Simulation summary

Cs3CePu2Se6 [C2/m, No. 12] by r²SCAN+rVV10 => 5p orbital population per Cs atom (occupied states) 6.0, centre of gravity of the occupied Cs 5p states with respect to the top of the valence band -9.51 eV, 5d orbital population per Ce atom (occupied states) 1.7, 4f orbital population per Ce atom (occupied states) 1.2, centre of gravity of the occupied Ce 4f states with respect to the top of the valence band -0.22 eV, 6d orbital population per Pu atom (occupied states) 2.0
Pb4Zr3TiO12 [P1, No. 1], gadolinium at the lead position (Gd_Pb), site 1a at 0 0 0, in the growth that favours it most by r²SCAN with HSE06 band edges (remark: further charges may be stable) => defect formation energy at the valence band maximum (q = +1) -1.64 eV, defect formation energy at the valence band maximum (q = 0) 1.57 eV